RuPtRhAl (F-43m, #216)
functional: GGA-PBEsol
remark: doubtful: the average over energy may be far from the value at the Fermi level itself, and can even change the other way
near-Fermi-level density of states (DOS, window half-width ≈ 0.2 eV): 1.442 states/eV per atom

Rb2HCl (P4/mmm, #123)
functional: DFT-LDA
volume: 30.3 A^3/atom

CTe2 (P42/mnm, #136)
functional: SCAN+rVV10
computed energy gap: 1.15 eV

Cs2SiF6 (Fm-3m, #225), using the Cs2GeF6 cell parameters
functional: evGW@r2SCAN
computed direct band gap: 12.27 eV

Hf2Au4Cd3 (P-3m1, #164)
functional: GGA-PBEsol
near-Fermi-level density of states (DOS, window half-width ≈ 0.2 eV): 0.408 states/eV per atom

LaCoNb2O7Br (P4/mmm, #123), ε_biax = +1.5% in the (001) plane
functional: GGA-PBEsol
near-Fermi-level density of states (DOS, window half-width ≈ 0.4 eV): 0.361 states/eV per atom
spin polarisation of the electronic states near the Fermi level: -68.52 %
maximum local spin moment: 2.422 μB
strain-induced change in total energy: 4.038 meV per atom
average in-plane stress (σxx + σyy)/2 (tensile > 0): 3.109 GPa

Ru2Ta2C3 (C2/m, #12)
functional: HSE03
computed energy gap: 0.00 eV

CB4Cl6O (R3m, #160)
functional: DFT-LDA
remark: doubtful
hole effective mass (harmonic mean over directions): 5.284 m_e